First-principles data

Compound  Space group  Theory  Field gradient Vzz (La) [×10²¹ V/m²]  Field gradient's asymmetry (La)  Quadrupole coupling size (La) [MHz]  Highest NQR line (La) [MHz]  Field gradient Vzz (Rh) [×10²¹ V/m²]  Field gradient's asymmetry (Rh)
InRh₂La₂  P4/mbm  r²SCAN  -7.56  0.76  37.7  7.57  9.34  0.39